Q: What does PBEsol give for polar orthorhombic (Pca21) Hf0.5Zr0.5O2 with Ti on 18.8% of the cation sites (stress-free, one quasi-random Hf13Zr13Ti6O64 cell, single domain, axis 1 the long one and 3 along the polarization as counted from fluorite) (remark: not checked against measurements)?
A: The piezoelectric constant d33,f of a clamped film (along c) is -6.80 pm/V.

Task: estimate the r2SCAN+rVV10 result for polar orthorhombic (Pca21) Hf₀.₅Zr₀.₅O₂ with Gd on 12.5% of the cation sites and compensating vacancies on 3.12% of the O sites (biaxially strained (+2%) (111) film, one Hf₁₄Zr₁₄Gd₄O₆₂ special quasi-random supercell, monodomain state, direction 1 the long axis and direction 3 the polar axis, with P measured from fluorite) (remark: not checked against measurements; the polar phase is strongly distorted; functionals disagree widely).
Answer: piezoelectric constant d33,f of a clamped film (along its normal) 5.01 pm/V

Task: estimate the PBEsol result for w-GaN:Sc with Sc at 8.33% of cation sites ((0001) film, equibiaxial strain -1%, one SQS realization (Ga₄₄Sc₄N₄₈), single polarization domain) (remark: the same calculation in r2SCAN+rVV10 missed its lab check).
Answer: piezoelectric constant d33,f of a clamped film (along its normal) 2.18 pm/V

Q: What does PBEsol give for titanium-doped Hf₀.₅Zr₀.₅O₂ in the polar Pca2_1 phase, Ti on 6.25% of cation sites (biaxially strained (+1%) (111) film, one Hf₁₅Zr₁₅Ti₂O₆₄ special quasi-random supercell, monodomain state, direction 1 the long axis and direction 3 the polar axis, with P measured from fluorite) (remark: not checked against measurements)?
A: The piezoelectric constant d33,f of a clamped film (along its normal) is -1.66 pm/V.

Q: What does PBEsol give for wurtzite ZnO with Mg on 16.7% of the cation sites ((0001) film at 0% biaxial strain, one quasi-random Zn40Mg8O48 cell, single domain) (remark: the same calculation in r2SCAN+rVV10 missed its lab check)?
A: The piezoelectric constant d33,f of a clamped film (along its normal) is 6.38 pm/V.

Q: What does PBEsol give for wurtzite Al0.75Sc0.25N with Y on 16.7% of the cation sites ((0001) film at -3% biaxial strain, one quasi-random Al28Sc12Y8N48 cell, single domain) (remark: the same calculation in r2SCAN+rVV10 missed its lab check)?
A: The piezoelectric constant d33,f of a clamped film (along its normal) is 8.07 pm/V.

Q: What does r2SCAN+rVV10 give for w-AlN:Lu with Lu at 16.7% of cation sites ((0001) film, equibiaxial strain -1%, one SQS realization (Al₄₀Lu₈N₄₈), single polarization domain) (remark: this method missed its lab check)?
A: The piezoelectric constant d33,f of a clamped film (along its normal) is 5.12 pm/V.

Task: estimate the r²SCAN result for polar orthorhombic (Pca21) HfO2 with Sn on 6.25% of the cation sites ((001) film at -2% biaxial strain, one quasi-random Hf30Sn2O64 cell, single domain, axis 1 the long one and 3 along the polarization as counted from fluorite) (remark: not checked against measurements).
Answer: piezoelectric constant d33,f of a clamped film (along its normal) -1.84 pm/V

Task: estimate the PBEsol result for germanium-doped ZrO₂ in the polar Pca2_1 phase, Ge on 6.25% of cation sites (biaxially strained (0%) (111) film, one Zr₃₀Ge₂O₆₄ special quasi-random supercell, monodomain state, direction 1 the long axis and direction 3 the polar axis, with P measured from fluorite) (remark: not checked against measurements).
Answer: piezoelectric constant d33,f of a clamped film (along its normal) -3.73 pm/V

Task: estimate the r²SCAN result for wurtzite AlN with Gd on 33.3% of the cation sites ((0001) film at +3% biaxial strain, one quasi-random Al32Gd16N48 cell, single domain) (remark: the same calculation in r2SCAN+rVV10 missed its lab check).
Answer: piezoelectric constant d33,f of a clamped film (along its normal) 10.66 pm/V

Q: What does r²SCAN give for polar orthorhombic (Pca21) HfO₂ with Mg on 3.12% of the cation sites and compensating vacancies on 1.56% of the O sites (biaxially strained (-2%) (111) film, one Hf₃₁MgO₆₃ special quasi-random supercell, monodomain state, direction 1 the long axis and direction 3 the polar axis, with P measured from fluorite) (remark: not checked against measurements)?
A: The piezoelectric constant d33,f of a clamped film (along its normal) is -2.85 pm/V.

Q: What does LDA give for ZrO₂:(La,Nb) in the polar Pca2₁ phase, on 6.25% and 6.25% of cation sites respectively (biaxially strained (-2%) (001) film, one Zr₂₈La₂Nb₂O₆₄ special quasi-random supercell, monodomain state, direction 1 the long axis and direction 3 the polar axis, with P measured from fluorite) (remark: not checked against measurements)?
A: The piezoelectric constant d33,f of a clamped film (along its normal) is -4.31 pm/V.

Task: estimate the LDA result for w-AlN:Y with Y at 33.3% of cation sites ((0001) film, equibiaxial strain -3%, one SQS realization (Al₃₂Y₁₆N₄₈), single polarization domain) (remark: the same calculation in r2SCAN+rVV10 missed its lab check).
Answer: piezoelectric constant d33,f of a clamped film (along its normal) 5.36 pm/V

Q: What does r2SCAN+rVV10 give for wurtzite GaN with In on 33.3% of the cation sites ((0001) film at +3% biaxial strain, one quasi-random Ga32In16N48 cell, single domain) (remark: this method missed its lab check)?
A: The piezoelectric constant d33,f of a clamped film (along its normal) is 5.27 pm/V.

Q: What does PBEsol give for germanium-doped Hf₀.₅Zr₀.₅O₂ in the polar Pca2_1 phase, Ge on 6.25% of cation sites (biaxially strained (+1%) (001) film, one Hf₁₅Zr₁₅Ge₂O₆₄ special quasi-random supercell, monodomain state, direction 1 the long axis and direction 3 the polar axis, with P measured from fluorite) (remark: not checked against measurements)?
A: The piezoelectric constant d33,f of a clamped film (along its normal) is -5.54 pm/V.

Q: What does LDA give for calcium- and titanium-codoped wurtzite AlN, with 8.33% and 8.33% of cation sites occupied, respectively ((0001) film, equibiaxial strain +1%, one SQS realization (Al₄₀Ca₄Ti₄N₄₈), single polarization domain) (remark: the same calculation in r2SCAN+rVV10 missed its lab check)?
A: The piezoelectric constant d33,f of a clamped film (along its normal) is 8.32 pm/V.

Task: estimate the PBEsol result for wurtzite Al0.75Sc0.25N with La on 8.33% of the cation sites ((0001) film at -2% biaxial strain, one quasi-random Al32Sc12La4N48 cell, single domain) (remark: the same calculation in r2SCAN+rVV10 missed its lab check).
Answer: piezoelectric constant d33,f of a clamped film (along its normal) 8.49 pm/V

Task: estimate the r²SCAN result for the polar o-phase of ZrO₂ (Pca2₁) (biaxially strained (-3%) (101) film, monodomain state, direction 1 the long axis and direction 3 the polar axis, with P measured from fluorite) (remark: not checked against measurements).
Answer: piezoelectric constant d33,f of a clamped film (along its normal) -8.97 pm/V

Task: estimate the r²SCAN result for w-ZnO:Sr with Sr at 25% of cation sites (stress-free, Zn₃₆Sr₁₂O₄₈ SQS supercell, one configuration, monodomain) (remark: the same calculation in r2SCAN+rVV10 missed its lab check).
Answer: piezoelectric constant d33,f of a clamped film (along c) 9.45 pm/V

Q: What does PBEsol give for polar orthorhombic (Pca21) ZrO₂ with Ba on 6.25% of the cation sites and compensating vacancies on 3.12% of the O sites (biaxially strained (-2%) (111) film, one Zr₃₀Ba₂O₆₂ special quasi-random supercell, monodomain state, direction 1 the long axis and direction 3 the polar axis, with P measured from fluorite) (remark: not checked against measurements)?
A: The piezoelectric constant d33,f of a clamped film (along its normal) is -16.48 pm/V.

Q: What does r2SCAN+rVV10 give for wurtzite AlN with Zn on 16.7% of the cation sites and Zr on 16.7% of the cation sites ((0001) film at -1% biaxial strain, one quasi-random Al32Zn8Zr8N48 cell, single domain) (remark: this method missed its lab check)?
A: The piezoelectric constant d33,f of a clamped film (along its normal) is 6.27 pm/V.

Q: What does r2SCAN+rVV10 give for silicon-doped HfO₂ in the polar Pca2_1 phase, Si on 6.25% of cation sites (biaxially strained (-1%) (111) film, one Hf₃₀Si₂O₆₄ special quasi-random supercell, monodomain state, direction 1 the long axis and direction 3 the polar axis, with P measured from fluorite) (remark: not checked against measurements)?
A: The piezoelectric constant d33,f of a clamped film (along its normal) is -2.92 pm/V.

Task: estimate the PBEsol result for wurtzite GaN with B on 8.33% of the cation sites ((0001) film at -1% biaxial strain, one quasi-random Ga44B4N48 cell, single domain) (remark: the same calculation in r2SCAN+rVV10 missed its lab check).
Answer: piezoelectric constant d33,f of a clamped film (along its normal) 1.13 pm/V

Task: estimate the r²SCAN result for polar orthorhombic (Pca21) HfO₂ with Ca on 6.25% of the cation sites and compensating vacancies on 3.12% of the O sites (biaxially strained (0%) (111) film, one Hf₃₀Ca₂O₆₂ special quasi-random supercell, monodomain state, direction 1 the long axis and direction 3 the polar axis, with P measured from fluorite) (remark: not checked against measurements).
Answer: piezoelectric constant d33,f of a clamped film (along its normal) -2.01 pm/V